formula; space group; system; functional; result
potassium tantalum niobium oxide K2TaNbO6; Amm2, #38; biaxial ε∥ = -1.5%, (001) plane; GGA-PBEsol; average volume per atom 12.5 Å3/atom
In2Al2N3P; Pmm2, #25; biaxial ε∥ = +2.25%, (001) plane; WC; density of states within about 0.2 eV of the Fermi energy 0.066 states/eV per atom